Compound  Space group  Functional  K<sub>0</sub> [GPa]
Fe<sub>11</sub>O<sub>30</sub>V<sub>8</sub>  P-1  r²SCAN+U  181